polar orthorhombic (Pca21) Hf<sub>0.5</sub>Zr<sub>0.5</sub>O<sub>2</sub> with Ge on 6.25% of the cation sites and Ce on 6.25% of the cation sites, relaxed lattice parameters and positions (zero stress), one Hf<sub>14</sub>Zr<sub>14</sub>Ge<sub>2</sub>Ce<sub>2</sub>O<sub>64</sub> SQS, no configurational averaging; r2SCAN+rVV10; average Bader charge of Ge 2.50 e; average Bader charge of Hf 2.73 e; average Bader charge of Zr 2.69 e; average Bader charge of Ce 2.42 e; average Bader charge of O -1.34 e
P21/c monoclinic phase of ZrO<sub>2</sub> with Ge dopants on 3.12% of cation sites and Ce co-dopants on 3.12%, relaxed lattice parameters and positions (zero stress), one Zr<sub>30</sub>GeCeO<sub>64</sub> SQS, no configurational averaging; r2SCAN+rVV10; average Bader charge of Ge 2.51 e; average Bader charge of Zr 2.68 e; average Bader charge of Ce 2.41 e; average Bader charge of O -1.33 e